We ran r2SCANh on RhAs3 (Im-3) and found that its formation energy is -0.56 eV per atom.
When rock-salt nickel oxide is calculated with PBE+D3 (remark: D3 may have made this false), the formation energy is -0.65 eV per atom. As measured, it has a formation enthalpy of -58.4 kcal/mol, or -1.27 eV/atom (NaCl type, 298 K).
We ran optB88-vdW on Zn3In2S6 (P3m1) and found that its formation energy is -0.70 eV per atom.
We ran r²SCAN on alpha-phosphorus sesquisulfide and found that its formation energy is -0.17 eV per atom. When it is measured, the formation enthalpy is -224.6 kJ/mol (298 K).
We ran vdW-DF3-opt2 on rock-salt strontium oxide and found that its formation energy is -2.98 eV per atom. Experimentally, it has a formation enthalpy of -3.069 eV/atom (298 K).
We ran r²SCAN on antifluorite potassium selenide and found that its formation energy is -1.30 eV per atom. Experiment gives K2Se (Fm-3m) a formation enthalpy of -395 kJ/mol (298 K).
When orthorhombic diniobium carbide (Nb2C) (Pnma) is calculated with MACE-MPA-0 (a learned potential that was trained on PBE), at its own relaxed structure and not DFT's, the formation energy is -0.48 eV per atom. In the lab, Nb2C (phase not stated) shows a formation enthalpy of -190 kJ/mol (298 K).
We ran LDA on AuSe (C2/m) and found that its formation energy is -0.04 eV per atom. Measurements on it find a formation enthalpy of -7.9 kJ/mol, or -0.0409 eV/atom (monoclinic, 298 K).